Compound & Space group & Case & Functional & Result & measured \\
\hline
MnAl & Pm-3m, No. 221 & -0.5% biaxial strain in the (110) plane & DFT-r2SCAN & density 4.949 g/cm³; mean distance to the nearest neighbour 2.607 Å; shortest distance from Mn to its first shell of neighbours 2.607 Å; longest distance from Mn to its first shell of neighbours 2.620 Å; strain normal to the (110) plane 0.202 % & unstrained MnAl (τ (L1_0), P4/mmm): density = 5.2 g/cm³ \\
1T-PtS$_{2}$ & - & - & r2SCAN+D3(BJ) & density 7.757 g/cm³; mean distance to the nearest neighbour 2.387 Å; lattice constant a 3.552 Å; lattice constant c 5.079 Å; mean distance from the Pt site to its 6 nearest neighbours 2.387 Å & density = 7.66 g/cm³ (298 K), a = 3.537 Å (CdI2 type) \\